{"compound": "ZrRuSi", "space_group": "Pnma", "system": "+2.4% uniaxial strain along [001], other dimensions held", "method": "SevenNet-0 (machine-learned potential)", "E_strain [meV atom⁻¹]": 6.377, "applied uniaxial stress (σ > 0 for tension) [GPa]": 5.105}
{"compound": "rhombohedral Mo6Al7", "space_group": "R-3m", "system": "under uniaxial strain of +1% in the [0001] direction", "method": "EAM (force field)", "remark": "doubtful: it relaxed to a cell whose proportions differ from the given one's by over 8%", "E_strain [meV atom⁻¹]": 1.046, "applied uniaxial stress (σ > 0 for tension) [GPa]": 2.082}
{"compound": "tetragonal Sr2AlNbO6", "space_group": "P4/mmm", "system": "under uniaxial strain of +1% in the [001] direction", "method": "DFT (PBEsol)", "E_strain [meV atom⁻¹]": 0.843, "applied uniaxial stress (σ > 0 for tension) [GPa]": 2.328}
{"compound": "orthorhombic La2Ag3Al", "space_group": "Fmmm", "system": "+4.5% [001]/[010] shear strain", "method": "PET-OMat-S (machine-learned potential)", "E_strain [meV atom⁻¹]": 3.755, "shearing stress (τ) [GPa]": 1.103}
{"compound": "Li2CdSiS2Se2", "space_group": "Cc", "system": "+1.5% biaxial strain in the (001) plane, other dimensions held", "method": "CHGNet 0.3.0 (machine-learned potential)", "E_strain [meV atom⁻¹]": 1.932, "average in-plane stress (tensile positive) [GPa]": 0.847}
{"compound": "tetragonal Y2Ni4AlSi3", "space_group": "P-4m2", "system": "-1.6% (001) biaxial strain", "method": "r2SCAN meta-GGA", "E_strain [meV atom⁻¹]": 4.852, "average in-plane stress (tensile positive) [GPa]": -3.132}
{"compound": "Fe2GaC", "space_group": "P-6m2", "system": "-3% biaxial strain in the (10-10) plane, other dimensions held", "method": "PET-OMat-S (machine-learned potential)", "E_strain [meV atom⁻¹]": 25.35, "average in-plane stress (tensile positive) [GPa]": -13.72}
{"compound": "orthorhombic ZrVW", "space_group": "Imma", "system": "under uniaxial strain of -1.2% in the [001] direction", "method": "PET-MAD-S 1.6 (machine-learned potential)", "E_strain [meV atom⁻¹]": 1.234, "applied uniaxial stress (σ > 0 for tension) [GPa]": -1.832}
{"compound": "cubic TiIrCo4", "space_group": "F-43m", "system": "under uniaxial strain of +2.4% in the [001] direction", "method": "PET-OMat-S (machine-learned potential)", "E_strain [meV atom⁻¹]": 4.556, "applied uniaxial stress (σ > 0 for tension) [GPa]": 4.919}
{"compound": "orthorhombic LaTaN2O", "space_group": "Fmmm", "system": "(100)-plane biaxial strain: +1.5%, cell clamped out of plane", "method": "r2SCAN meta-GGA", "E_strain [meV atom⁻¹]": 9.978, "average in-plane stress (tensile positive) [GPa]": 8.172}
{"compound": "triclinic CuInSnTeSe3", "space_group": "P1", "system": "under uniaxial strain of +2.4% in the [010] direction", "method": "PET-OMat-S (machine-learned potential)", "E_strain [meV atom⁻¹]": 1.372, "applied uniaxial stress (σ > 0 for tension) [GPa]": 0.636}
{"compound": "orthorhombic La2Pt2SiGe3", "space_group": "Amm2", "system": "under uniaxial strain of -1.5% in the [001] direction", "method": "DFT (PBEsol)", "remark": "doubtful", "E_strain [meV atom⁻¹]": 1.712}
{"compound": "tetragonal KLaSn2O6", "space_group": "I-42m", "system": "-1% (001) biaxial strain", "method": "DFT (PBEsol)", "E_strain [meV atom⁻¹]": 2.525, "average in-plane stress (tensile positive) [GPa]": -2.820}
{"compound": "trigonal NaAgBaFeV2O8", "space_group": "P3m1", "system": "-1% (0001) biaxial strain", "method": "HSE06 hybrid DFT", "E_strain [meV atom⁻¹]": 1.726, "average in-plane stress (tensile positive) [GPa]": -1.899}
{"compound": "SrAlGeH", "space_group": "P3m1", "system": "+2% biaxial strain in the (10-10) plane", "method": "DFT (PBEsol)", "E_strain [meV atom⁻¹]": 4.585, "average in-plane stress (tensile positive) [GPa]": 1.955}
{"compound": "monoclinic YScTaNbO8", "space_group": "P2", "system": "uniaxial ε_[100] = +3%, ε_⊥ = 0", "method": "DFT (PBEsol)", "E_strain [meV atom⁻¹]": 8.798, "applied uniaxial stress (σ > 0 for tension) [GPa]": 8.207}
{"compound": "tetragonal Mg2SeS", "space_group": "P-4m2", "system": "under uniaxial strain of -3% in the [100] direction", "method": "DFT (PBEsol)", "E_strain [meV atom⁻¹]": 3.455, "applied uniaxial stress (σ > 0 for tension) [GPa]": -1.536}
{"compound": "cubic TiIrCuIn", "space_group": "F-43m", "system": "+0.8% (111) biaxial strain", "method": "MACE-MPA-0 (machine-learned potential)", "E_strain [meV atom⁻¹]": 1.544, "average in-plane stress (tensile positive) [GPa]": 1.954}
{"compound": "MoO3-II", "space_group": "P21/m", "system": "-1.5% uniaxial strain along [100]", "method": "rev-vdW-DF2", "E_strain [meV atom⁻¹]": 1.568, "applied uniaxial stress (σ > 0 for tension) [GPa]": -2.505}
{"compound": "tetragonal MgScAlTe4", "space_group": "I-4", "system": "under uniaxial strain of -1% in the [110] direction", "method": "SevenNet-0 (machine-learned potential)", "E_strain [meV atom⁻¹]": 0.378, "applied uniaxial stress (σ > 0 for tension) [GPa]": -0.346}
{"compound": "In5GaN2As4", "space_group": "Cm", "system": "-1% biaxial strain in the (010) plane", "method": "PET-OMAD-S (machine-learned potential)", "E_strain [meV atom⁻¹]": 1.666, "average in-plane stress (tensile positive) [GPa]": -1.177}
{"compound": "tetragonal Zr8Rh2FeNi", "space_group": "P4212", "system": "-0.75% (001) biaxial strain", "method": "MACE-MPA-0 (machine-learned potential)", "E_strain [meV atom⁻¹]": 1.358, "average in-plane stress (tensile positive) [GPa]": -1.490}
{"compound": "rhombohedral Hg2Zn5S5Se2", "space_group": "R3m", "system": "-0.8% (0001) biaxial strain", "method": "MACE-MPA-0 (machine-learned potential)", "E_strain [meV atom⁻¹]": 1.048, "average in-plane stress (tensile positive) [GPa]": -0.920}
{"compound": "ε1-Cu3Ge", "space_group": "Pmmn", "system": "under uniaxial strain of +1% in the [100] direction", "method": "PET-MAD-S 1.6 (machine-learned potential)", "E_strain [meV atom⁻¹]": 0.473, "applied uniaxial stress (σ > 0 for tension) [GPa]": 1.243}
{"compound": "trigonal In5GaP6", "space_group": "P3m1", "system": "+1% (0001) biaxial strain", "method": "PET-OMat-S (machine-learned potential)", "E_strain [meV atom⁻¹]": 2.055, "average in-plane stress (tensile positive) [GPa]": 1.282}
{"compound": "trigonal HgCdSeTe", "space_group": "P3m1", "system": "under uniaxial strain of +2.4% in the [1-100] direction", "method": "Stillinger-Weber (force field)", "E_strain [meV atom⁻¹]": 2.995, "applied uniaxial stress (σ > 0 for tension) [GPa]": 1.305}
{"compound": "cubic Na3TeF", "space_group": "Pm-3m", "system": "+0.5% (001) biaxial strain", "method": "DFT (PBEsol)", "E_strain [meV atom⁻¹]": 0.113, "average in-plane stress (tensile positive) [GPa]": 0.336}
{"compound": "orthorhombic MgZr4N5", "space_group": "Immm", "system": "+3% (001) biaxial strain", "method": "PET-OMAD-S (machine-learned potential)", "E_strain [meV atom⁻¹]": 29.37, "average in-plane stress (tensile positive) [GPa]": 12.98}
{"compound": "tetragonal In7GaSb8", "space_group": "P-4m2", "system": "under uniaxial strain of +1.6% in the [110] direction", "method": "r2SCAN meta-GGA", "E_strain [meV atom⁻¹]": 1.015, "applied uniaxial stress (σ > 0 for tension) [GPa]": 0.652}
{"compound": "Ti3Co2Cu", "space_group": "P4/mmm", "system": "+1.5% shear strain between [001] and [100]", "method": "EAM (force field)", "E_strain [meV atom⁻¹]": 0.886, "shearing stress (τ) [GPa]": 1.317}
{"compound": "rhombohedral Y6WS12", "space_group": "R-3", "system": "(0001)-plane biaxial strain: -2.4%, cell clamped out of plane", "method": "MACE-MPA-0 (machine-learned potential)", "E_strain [meV atom⁻¹]": 13.28, "average in-plane stress (tensile positive) [GPa]": -3.974}
{"compound": "CdI2-type SiS2", "system": "+6.75% [0001]/[1-100] shear strain", "method": "r²SCAN+D3(BJ)", "E_strain [meV atom⁻¹]": 2.076, "shearing stress (τ) [GPa]": 0.460}